Ag₂TeI₆ (#148) by optB88-vdW → lowest zone-centre optic mode frequency (negative when imaginary) 18.47 cm-1